Compound; Space group; System; Theory; Remark; Result
V2CoNi2Si4; P3m1; Cu substituting for Ni (next to 2 Si and 6 V), 1 in 8; PBEsol; -; "a-axis lattice constant 3.746 angstrom; cell parameter along the c axis 9.809 angstrom; avg. dopant–NN distance (8 neighbors) 2.438 angstrom; change in average atomic volume 0.251 %"
TlHBr2; -; (100)-cut slab, roughly 7 angstroms thick, using the ordered phase's crystallographic axes, outermost bromine atoms replaced by chlorine; WC; -; EA 3.3 eV
Ba3Au; Cmcm; (110) surface, 12.6 Å film; HSE06; -; DOS near EF (about ±0.2 eV) 1.009 states/eV per atom
TiTaCo3Cu; R3m, no. 160; -; HSE06; -; DOS near EF (about ±0.4 eV) 0.621 states/eV per atom
CaPdSn; P31m, no. 157; copper atom occupying a palladium lattice site (CuPd) (next to 6 Ca and 3 Sn), 1 of 9 replaced; r²SCAN; -; DOS near EF (about ±0.4 eV) 0.461 states/eV per atom
Ag2HgGeS3Se; Cm, no. 8; (010)-oriented surface, 4.0 Å slab; HSE06; -; surface energy 0.3 J/m2
TaPd12Sn3; P4/mmm; Sb substituting for Sn (site 2 of 2), 1 in 6; r²SCAN; -; "a-axis lattice constant 3.982 angstrom; cell parameter along the c axis 16.00 angstrom; avg. dopant–NN distance (12 neighbors) 2.850 angstrom; change in average atomic volume 0.236 %"
indium(II) sulfide; Pnnm, no. 58; carbon atom occupying a sulfur lattice site (CS), with 25% carbon; HSE06; -; "avg. dopant–NN distance (3 neighbors) 2.085 angstrom; change in average atomic volume 4.362 %"
Be2ZnTe3; Cc, no. 9; (010)-oriented surface, 6.1 Å slab; r²SCAN; -; surface energy 0.4 J/m2
AgCu3In; P-1; neutral Cu vacancy (site 1 of 4), 30-atom cell; HSE06; -; DOS near EF (about ±0.4 eV) 0.242 states/eV per atom
YScAlInN4; P2/m; neutral Sc vacancy, 32-atom cell; WC; doubtful: the moment doesn't fit the electron count, so bands are partly filled on this k-mesh; "net spin magnetization integrated over the cell 2.752 μB; highest spin moment of any atom 0.320 μB"
Fe9Ge; C2/m, no. 12; (010)-oriented surface, 4.0 Å slab; HSE06; -; WF 4.5 eV
Ca3InGa; Cmcm, no. 63; (001)-oriented surface, 10.5 Å slab; PBEsol; -; WF 3.1 eV
CaF2-type platinum dialuminide; -; tungsten atom occupying a platinum lattice site (WPt), 1 of 8 replaced; r²SCAN; -; DOS near EF (about ±0.4 eV) 0.454 states/eV per atom
BaNi3Ga2; P-1; (100) surface, 8.2 Å film; HSE06; -; DOS near EF (about ±0.2 eV) 0.392 states/eV per atom
YScInN3; Pmmn, no. 59; (010)-oriented surface, 4.7 Å slab; SCAN+rVV10; doubtful: it includes the strain energy of another functional's geometry; surface energy 1.2 J/m2